Simulation summary

When the band of the rock of CH2 bonded to C and N (mixed with the rock of CH3 bonded to C; one mode per cell) at the reacting site before the step (O)2Hf(NEtMe)2* + H2O → (O)2Hf(NEtMe)(OH)* + HNEtMe (earlier: Hf(NEtMe)4 binds at O-H and loses NEtMe as HNEtMe, then the grafted group loses NEtMe as HNEtMe to another O-H) on SiO<sub>2</sub> (amorphous, surface OH: 4.1 nm⁻²) (1.5 nm² per periodic cell) is calculated with PBEsol (remark: not checked against measurements; one small patch, and a learned potential made the glass; rough, from few k-points), the per-cell infrared absorption intensity summed over x and y in the surface plane is 3.5 km/mol.
We ran r2SCAN molecular dynamics on one impact of a neutral 50 eV Ar atom on β-Si<sub>3</sub>N<sub>4</sub>(0001) surface with 6.0 NH<sub>2</sub>/nm² and 6.0 NH/nm² (incident along the normal, on a line that passes 1.55 Å from H 0.1 Å above the top and 0.40 Å from H 0.8 Å below the top, slab at 0 K, depths below the host's highest atom, negative above it) (remark: one trajectory, not a mean) and found that its projectile nearest-neighbour distance after 23.1 fs is 1.51 Å, its projectile nearest-neighbour distance after 30.2 fs is 1.93 Å, its projectile nearest-neighbour distance after 65.7 fs is 1.66 Å, its projectile nearest-neighbour distance after 105.5 fs is 2.19 Å, its projectile nearest-neighbour distance after 146.9 fs is 2.66 Å and its projectile nearest-neighbour distance after 171.7 fs is 3.32 Å.
We ran ωB97M-V/C-PCM//B3LYP-D4 on the aqueous-phase reaction of H2O with SiF<sub>3</sub>-SiH(SiH<sub>3</sub>)<sub>2</sub> (Si cluster model) that breaks the Si-Si bond (model with 3 extra explicit waters, reacting associatively in pure water) (remark: this method missed its lab check) and found that its Gibbs free energy of the reactant complex relative to the separated reactants at 25 °C is 22.8 kJ/mol, its ΔG of TS1 for Si-O bond formation at 25 °C with respect to the separate reactants is 30.1 kJ/mol, its free-energy difference at 25 °C (first intermediate, an adduct, minus separated reactants) is 20.5 kJ/mol, its Gibbs energy at 25 °C of the second transition state, where the silicon–oxygen bond forms, referenced to infinitely separated reactants is 43.2 kJ/mol, its ΔG of the second intermediate vs. separated reactants (adduct, 25 °C) is 32.7 kJ/mol and its G(TS3, Si-O breaking + H transfer) − G(separated reactants) at 25 °C is 44.7 kJ/mol.
We ran PBEsol on HSE06 geometries on the Sc<sub>Ga</sub>-F<sub>i</sub> complex in wurtzite gallium(III) nitride (charge 0, spin 1/2, about Cs symmetry, nucleus: F with 1 Sc at 1.94 Å and 1 N at 2.17 Å, part of the defect, 2.17 Å from the atom with the most spin) (remark: this charge is never the stable one) and found that its atomic spin population (Voronoi partitioning) is 0.090 electrons.
We ran LAK on r2SCAN geometries on an O atom (bonded to 3 In and 2 Zn; to 2 In and 2 Zn without the defect; 2.57 Å from the defect) at an O vacancy holding one H (charge -1; as H on metal; the missing O was bonded to 1 In and 2 Zn; nearest metals Zn at 1.6 Å, Zn at 1.8 Å, In at 1.8 Å, Zn at 2.8 Å and In at 2.9 Å) in amorphous 1:1:4 indium-gallium-zinc oxide (remark: such values missed their lab check; a learned potential made the glass; metals trap two of the electrons, and in HSE06 such forms are almost never as stable as charge +1) and found that its oxygen-17 quadrupolar coupling C_Q is 1.44 MHz.
When the recoil ejection of H from the surface of Si(111), with one H on each top Si atom, then modified (added HF: 0.9 per nm²) (kick along the outward normal to the H atom, which has 1 H-Si bond to the surface and lies 0.69 Å below the highest atom, 1.15 nm² cell at 0 K) is calculated with HSE06 on r2SCAN geometries (remark: the same calculation in r2SCAN missed its lab check on differences between elements' cohesive energies), the energy required to fully detach neutral H without re-optimisation of any atomic positions is 3.45 eV.
When a freestanding (-111)-oriented monoclinic Hf<sub>0.5</sub>Zr<sub>0.5</sub>O<sub>2</sub> (P21/c) thin film with a thickness of 6 cation layers (Hf and Zr in alternate planes, bare, doped with 1 La for Hf and 1 F for O per 44 Å² cell, dopants in the middle layers) is calculated with PBEsol on r2SCAN+rVV10 geometries (remark: not checked against measurements), the energy of solution of La from hexagonal La<sub>2</sub>O<sub>3</sub> and HF, releasing monoclinic HfO<sub>2</sub> and H<sub>2</sub>O is 0.123 eV per La and the absolute difference in vacuum-level step between the doped and undoped films is 0.33 eV.
We ran HSE06 on the Ti<sub>Hf</sub>-F<sub>i</sub> complex in monoclinic hafnia (charge -2, spin 1/2, about C1 symmetry, nucleus: F with 3 Hf at 2.19 to 2.37 Å and 5 O at 2.28 to 2.52 Å, part of the defect, 3.25 Å from the atom with the most spin) and found that its atomic spin population (Voronoi partitioning) is 0.003 electrons and its net p-electron spin within the atom's projector augmented-wave sphere is 0.001 electrons.
We ran r2SCAN ΔSCF on r2SCAN+rVV10 geometries on an O atom (bonded to C; one of 3 alike) of intact adsorbed Cr(CO)6 on clean Ru(0001) (adsorbate coverage of 0.99 per nm²) (remark: not checked against measurements; at best metastable, as a reacted form is lower; a charge-transfer final state, so the main line may lie higher) and found that its BE(O 1s) + Φ(adsorbate-free surface) − BE(O 1s, O bonded to C in Cr(CO)<sub>6</sub> gas) is -2.08 eV and its O 1s BE shift due to final-state effects, referenced to O bound to C in Cr(CO)<sub>6</sub> vapor (WF of the adsorbate-free surface added to the BE) is -2.20 eV.
We ran r2SCAN on a Ga atom (bonded to 5 O; 3.66 Å from the defect) at an O vacancy (charge 0; the missing O was bonded to 3 Ga and 1 Zn; nearest metals Ga at 1.4 Å, Ga at 1.8 Å, Ga at 2.4 Å, Zn at 2.5 Å and Ga at 3.7 Å) in amorphous 1:4:1 indium-gallium-zinc oxide (remark: not checked against measurements; a learned potential made the glass; with the core hole its sign may differ) and found that its Ga 1s binding energy shift without final-state effects, relative to the Ga average in the defect-free film is -0.33 eV and its initial-state Ga 1s core-level binding energy shift relative to the same atom in the defect-free structure is -0.06 eV.
We ran PBEsol on HSE06 geometries on the Na<sub>Mg</sub>-V<sub>Mg</sub> complex in rocksalt magnesia (charge -1, spin 1, about C2v symmetry, nucleus: Na with 6 O at 2.21 to 2.25 Å, part of the defect, 2.25 Å from the atom with the most spin) and found that its ²³Na NQCC is -1.00 MHz and its atomic spin population (Voronoi partitioning) is -0.003 electrons.
When the In<sub>Sn</sub>-In<sub>Sn</sub> complex in rutile stannic oxide (lowest formation energy configuration for each q) is calculated with HSE06 (remark: the supercell may bias an open shell's anisotropy; not checked against measurements), the dE_f/dε_∥ ((001) biaxial strain, tension positive, charge state -1, E<sub>F</sub> = E<sub>VBM</sub>) is -141 meV/%, the strain derivative of the defect formation energy for uniaxial stress along [100] (tensile strain positive), charge state -1, E<sub>F</sub> at the VBM, minimum over defect orientations is -31 meV/% and the maximum strain derivative of the defect formation energy over orientations, uniaxial tension along [100], charge state -1, Fermi level at the VBM is -28 meV/%.
We ran HSE06 band edges on the r2SCAN+rVV10 line-up on the short-circuited TiN(111)/Pca2_1-Hf<sub>0.5</sub>Zr<sub>0.5</sub>O<sub>2</sub>(001)/TiN(111) heterostructure with each electrode terminated by its Ti plane (8 cation planes thick, ordered alloy, rock-salt TiN strained to fit the film, abrupt single-domain model, polarization counted from cubic fluorite, with Y in place of all the outermost cations and 1/2 O removed for each outermost cation at its top interface, polarized away from the top interface) (remark: this method missed its lab check; the film became distorted at an interface) and found that its n-type Schottky barrier with polarisation pointing away from the interface is 2.26 eV, its conduction-band offset from the electrode Fermi level (P toward the interface) is 0.80 eV, its φ<sub>Bp</sub> at the interface where P points from the electrode into the film is 3.47 eV and its Schottky barrier for holes Φ<sub>Bp</sub> (P toward the contact) is 4.93 eV.
We ran TASK on r2SCAN geometries on cadmium-doped GaP (F-43m) with a dopant concentration of 3.9×10²⁰ atoms/cm³ (1.56% of the gallium replaced) (without spin-orbit coupling, periodic arrangement of neutral dopant atoms, undoped bulk r2SCAN cell dimensions) (remark: the same calculation in HSE06 missed its lab check) and found that its optical effective mass of holes m*<sub>opt</sub> is 0.464 mₑ and its ω<sub>p</sub> (unscreened) is 1.07 eV.
When a Zn atom (bonded to 4 O; 3.12 Å from the defect) at an O vacancy (charge +2; the missing O was bonded to 1 In and 2 Zn; nearest metals In at 2.1 Å, Zn at 2.3 Å, Zn at 2.4 Å, Zn at 3.1 Å and Zn at 3.1 Å) in amorphous In-Zn oxide (In:Zn = 1:5) is calculated with HSE06 on r2SCAN geometries (remark: such values missed their lab check; a learned potential made the glass), the nuclear quadrupole coupling constant C_Q of ⁶⁷Zn is -10.4 MHz.
We ran ωB97M-V/SMD//B3LYP-D4 on the intermediate in the aqueous cleavage of the Si-O bond of Si(CH2Cl)(CH3)2-OSiH3 (a cluster model of a silylated oxide or low-k film) by HF2⁻ (3 further explicit waters, etchant at 1 mol/L, associative path; at this point: adduct) and found that its WBI(Si–O_leaving) is 0.53, its IAO net charge q(Si) of the central atom is 1.54 e, its IAO atomic charge on the departing O atom is -1.01 e and its Wiberg bond index (WBI) for the new Si-F bond is 0.28.
We ran HISS on the point defect Na<sub>Al</sub> in alpha-aluminum oxide (space group R-3c, rhombohedral) (net spin moment: 1 μB for charge -1, 0 μB for charge -2) (remark: the carrier changes its orbital on the way; from an extrapolated curve; such barriers missed their lab check, and real ones can be far lower) and found that its classical hole trapping barrier from configuration-coordinate potential energy curves, defect charge -2 before capture is 0.04 eV.
We ran r2SCAN with HSE06 band edges on Zr on Al's site in Ga7AlAs8 (space group F-43m) (an ordered alloy) (remark: a further charge may be stable; this method missed its lab check) and found that its maximum stable charge state is 1 e and its q<sub>min</sub> (lowest stable charge state) is 0.00 e.
When an O atom (bonded to 4 In; 2.94 Å from the defect) at interstitial H (charge +1; as a hydroxyl; nearest metals Zn at 2.5 Å, In at 2.6 Å, In at 2.7 Å, In at 2.9 Å and In at 3.1 Å) in amorphous In-Zn mixed oxide with a molar In-to-Zn ratio of 5:1 is calculated with r2SCAN (remark: not checked against measurements; a learned potential made the glass; without the cell's charged background, about 0.2 eV higher per unit of positive charge; with the core hole its sign may differ), the O 1s binding energy shift without final-state effects, relative to the O average in the defect-free film is 0.06 eV and the initial-state O 1s core-level binding energy shift relative to the same atom in the defect-free structure is 0.08 eV.
When the surface reaction SiH<sub>4</sub>_ad → SiH<sub>3</sub>_ad + H_ad on Si-terminated TaSi<sub>2</sub>(10-12) in the presence of 6.5 coadsorbed I per nm² (slab cell with a surface area of 1.53 nm²) is calculated with optB88-vdW//rev-vdW-DF2 (remark: the same calculation in rev-vdW-DF2 missed its lab check on clean surfaces' barriers; the barrier may be far too high, as the path may not begin at the reactant's lowest pose; the surface itself rearranges; the layer rearranges into a higher form than its reference, and a lower one may exist; the search may have missed a lower arrangement of the layer; getting through the layer probably has a higher barrier; it binds differently on the clean surface), the difference in gas-referenced transition-state energy between the covered and clean surfaces (covered − clean) is 1.62 eV.
We ran r2SCAN ΔSCF on r2SCAN+rVV10 geometries on a C atom (bonded to 3 H and S) of intact adsorbed MeSO3H on clean W(110) (adsorbate coverage of 0.88 per nm²) (remark: its lab check passed, but had no case like this; at best metastable, as a reacted form is lower) and found that its C 1s core-level binding energy relative to E<sub>F</sub> (calibrated against one experimental peak) is 285.86 eV.
When an O atom (bonded to 1 In, 1 Ga and 2 Zn; 3.52 Å from the defect) at interstitial H (charge -1; as a hydroxyl; nearest metals In at 2.6 Å, In at 2.6 Å, Zn at 2.8 Å, In at 2.9 Å and Zn at 3.1 Å) in amorphous 2:1:2 indium-gallium-zinc oxide is calculated with r2SCAN (remark: such values missed their lab check; a learned potential made the glass; it may ionize in a larger cell; metals trap two of the electrons, and in HSE06 such forms are almost never as stable as charge +1), the oxygen-17 quadrupolar coupling C_Q is -3.32 MHz and the quadrupole asymmetry parameter η is 0.76.
When a Zn atom (with a share of the trapped electrons; neighbours O at 1.94, 1.99 and 2.01 Å; nearest metal In at 2.61 Å; 2.53 Å from the defect) at an O vacancy holding one H (charge -1; as H on metal; the missing O was bonded to 1 Ga and 2 Zn; nearest metals Ga at 1.8 Å, Zn at 1.9 Å, Zn at 2.5 Å, Ga at 2.9 Å and Zn at 3.4 Å) in amorphous 1:3:6 indium-gallium-zinc oxide is calculated with r2SCAN ΔSCF (remark: not checked against measurements; a learned potential made the glass; it may ionize in a larger cell; metals trap two of the electrons, and in HSE06 such forms are almost never as stable as charge +1; without the cell's charged background, about 0.2 eV higher per unit of positive charge), the E<sub>B</sub>(Zn 2p) − ⟨E<sub>B</sub>(Zn 2p, defect-free film)⟩ is -0.21 eV.
We ran HSE06 on r2SCAN geometries on an O atom (bonded to 1 In and 2 Ga; 3.47 Å from the defect) at an O vacancy (charge +2; the missing O was bonded to 2 In and 1 Ga; nearest metals In at 2.1 Å, Ga at 2.2 Å, In at 2.5 Å, In at 2.9 Å and In at 3.1 Å) in amorphous In-Ga mixed oxide with a molar In-to-Ga ratio of 1:2 (remark: such values missed their lab check; a learned potential made the glass; includes a lasting rearrangement of the glass) and found that its oxygen-17 quadrupolar coupling C_Q is 6.62 MHz.
We ran r2SCAN on an O atom (bonded to 4 Zn; 2.78 Å from the defect) at an O vacancy holding one H (charge -1; as H on metal; the missing O was bonded to 2 Ga and 1 Zn; nearest metals Ga at 1.4 Å, Ga at 1.6 Å, Zn at 1.7 Å, Zn at 3.2 Å and Zn at 3.3 Å) in amorphous Ga-Zn oxide (Ga:Zn = 1:5) (remark: such values missed their lab check; a learned potential made the glass; it may ionize in a larger cell; metals trap two of the electrons, and in HSE06 such forms are almost never as stable as charge +1) and found that its oxygen-17 quadrupolar coupling C_Q is 1.66 MHz and its quadrupole asymmetry parameter η is 0.51.
We ran r2SCAN+rVV10 on antipolar orthorhombic (Pbca) HfO<sub>2</sub> doped with 6.25 cat.% La, charge-compensated by oxygen vacancies on 1.56% of the O sites (on a (001) polar-phase template at +1% epitaxial strain, in its own energetically favored orientation, one Hf<sub>30</sub>La<sub>2</sub>O<sub>63</sub> quasirandom configuration) (remark: not checked against measurements) and found that its shortest lattice parameter of the pseudocubic cell is 4.990 Å, its intermediate pseudocubic lattice constant is 5.094 Å and its pseudocubic long-axis length is 5.316 Å.
When the intermediate in the aqueous cleavage of the Si-H bond of Si(OSiH3)(SiH3)2-H (a cluster model of silicon's native oxide) by F⁻ with NH4⁺ (3 further explicit waters, etchant at 1 mol/L, its parts already together, associative path; at this point: adduct) is calculated with B3LYP-D4/C-PCM, the Si–H distance to the leaving group is 1.492 Å, the Si–F bond distance (new bond) is 1.870 Å and the angle θ between the newly formed bond and the bond to the leaving group (LG) is 87 deg.
We ran r2SCAN+rVV10 on a surface As atom (bonded to 3 In, and to Al of the adsorbate; 0.2 Å below the adsorbate-free surface's top heavy atom; one of 2 alike) beside the adsorbed product of the step AlMe3 → AlMe2* + Me* on clean InAs(110) slab (adsorbate coverage of 0.64 per nm²) (remark: the product may have lower forms) and found that its length of the shortest arsenic–indium bond is 2.59 Å, its maximum bond distance r<sub>max</sub>(As–In) is 2.81 Å and its d(As–Al_ads) is 2.57 Å.
We ran rev-vdW-DF2 on a two-layer HfSSe on ZrS<sub>2</sub> heterostructure in the AbC CaB stacking, with S-Hf-Se sequence from the bottom in the top layer (stacking order: bottom → top, anions: uppercase, in-plane lattices: strained to match) (remark: not checked against measurements) and found that its dipole potential step (upper vacuum relative to lower vacuum) is 27.2 mV.
When Li-Al co-doped h-BN-like ZnO (25% Li, 25% Al of cation sites), constrained to be planar (fully relaxed, single Zn<sub>24</sub>Li<sub>12</sub>Al<sub>12</sub>O<sub>48</sub> SQS) is calculated with r2SCAN+rVV10, the effective coordination number of Zn is 4.4, the average length of bonds to Zn is 2.011 Å, the effective coordination number of Li is 4.2, the average length of bonds to Li is 2.007 Å, the effective coordination number of Al is 4.3 and the average length of bonds to Al is 1.832 Å.
We ran PBEsol on migration of the complex of substitutional Cr and a vacancy on Ni sites along the Σ3 (111) symmetric tilt grain boundary about [1-10] in CsCl-structured NiAl (remark: not checked against measurements; a path might leave an antisite behind; a lower path may exist) and found that its E<sub>m</sub> along [1-10] is 2.61 eV, its E<sub>m</sub> along [11-2] is 2.61 eV, its minimum migration barrier over directions, relative to the bulk value is -0.13 eV and its migration barrier in the easiest direction minus the bulk's, plus the segregation energy is -0.63 eV.
When gaseous Mo(PH3) (name: (phosphine)molybdenum) is calculated with binary-encounter-Bethe (BEB) theory on G0W0 levels//ωB97X-D3(BJ) (remark: not checked against measurements; a species has a lower, rearranged form), the total electron-impact ionization cross section at 8 eV is 1.12 Å², the total electron-impact ionization cross section at 10 eV is 2.72 Å², the total electron-impact ionization cross section at 12 eV is 4.09 Å², the total electron-impact ionization cross section at 15 eV is 6.00 Å², the total electron-impact ionization cross section at 20 eV is 8.75 Å² and the total electron-impact ionization cross section at 30 eV is 11.7 Å².